Computed values

1. GaN, sulfur-for-nitrogen substitution paired with a manganese-for-gallium substitution (S<sub>N</sub>–Mn<sub>Ga</sub>), net magnetization 4 μB (q = +1), 5 μB (q = 0), metastable geometry for q = +1: HSE06 + one-dimensional multiphonon theory (remark: the carrier changes its orbital on the way; from an extrapolated curve; such values missed their lab check badly, and real capture can be far faster) hole capture cross section by direct multiphonon emission at 300 K for the defect in charge state 0 3.5e-15 cm², hole capture cross section by direct multiphonon emission at 150 K for the defect in charge state 0 3.3e-15 cm², hole capture cross section by direct multiphonon emission at 450 K for the defect in charge state 0 4.2e-15 cm², hole capture coefficient C<sub>p</sub> at 300 K by direct multiphonon capture, initial charge state 0 3.5e-08 cm³/s, local Arrhenius activation energy of the cross-section for capturing a hole at charge 0, near 300 K 0.01 eV
2. zinc-blende GaAs (space group F-43m), B on Ga's site next to a vacancy of As, net spin 1 μB at charge 0 and 0 μB at charge -1, in a metastable form at charge 0: HSE06 + one-dimensional multiphonon theory (remark: the same atoms are lower as another defect; a lower electronic state was found; the pair isn't bound at some charges; one vibration describes it poorly; other routes probably dominate; such values missed their lab check badly, and real capture can be far faster) hole capture cross section by direct multiphonon emission at 300 K for the defect in charge state -1 9.5e-23 cm², hole capture cross section by direct multiphonon emission at 450 K for the defect in charge state -1 2.6e-21 cm², hole capture coefficient C<sub>p</sub> at 300 K by direct multiphonon capture, initial charge state -1 1.5e-15 cm³/s, local Arrhenius activation energy of the cross-section for capturing a hole at charge -1, near 300 K 0.21 eV
3. hexagonal La<sub>2</sub>O<sub>3</sub> (space group P-3m1, no. 164), chromium-for-lanthanum substitution (Cr<sub>La</sub>), spin magnetic moments of 1 and 0 μB in charge states +4 and +3, respectively: HISS + one-dimensional multiphonon theory with HSE06 coupling (remark: an unsure charge correction; the host also self-traps holes; the repulsion is overstated; such values missed their lab check badly, and real capture can be far faster) hole capture cross section by direct multiphonon emission at 300 K for the defect in charge state +3 5.6e-20 cm²
4. monoclinic HfO<sub>2</sub>, vacant oxygen site paired with a tungsten-for-hafnium substitution (Va<sub>O</sub>–W<sub>Hf</sub>), oxygen site having 3 hafnium neighbours, mean distance 2.08 Å, excess of spin-up over spin-down worth 2 μB at charge 0 and 3 μB at charge -1, charge 0 relaxed to a metastable form: DD-r²SCAN + one-dimensional multiphonon theory with HSE06 coupling (remark: such values missed their lab check badly, and real capture can be far faster) direct nonradiative multiphonon electron capture cross section at T = 300 K, initial charge state 0 3.7e-16 cm²